Calculated properties

amorphous InGaZnO4 (cooled at 3 K/ps), O atom (bonded to 3 Ga; 2.90 Å from the defect) at interstitial H (charge -1; as H on metal; nearest metals Zn at 1.7 Å, Zn at 1.9 Å, In at 2.2 Å, Ga at 2.7 Å and Ga at 3.1 Å) by LAK on r2SCAN geometries (remark: such values missed their lab check; a learned potential made the glass; usually not the lowest form at this charge; includes a lasting rearrangement of the glass) -> quadrupole coupling C_Q of ¹⁷O 5.25 MHz